am-InGaZnO4, In atom (with a share of the trapped electrons; neighbours O at 2.19, 2.23, 2.35 and 2.36 Å; nearest metal Zn at 2.69 Å; 3.23 Å from the defect) at interstitial H (charge -1; as a hydroxyl; nearest metals Ga at 2.5 Å, In at 2.6 Å, Zn at 2.8 Å, Zn at 2.9 Å and In at 3.1 Å)
functional: r²SCAN
remark: a learned potential made the glass; it may ionize in a larger cell; metals trap two of the electrons, and in HSE06 such forms are almost never as stable as charge +1
gain of s electrons in the atom's sphere (relative to the same atom without the defect): 0.18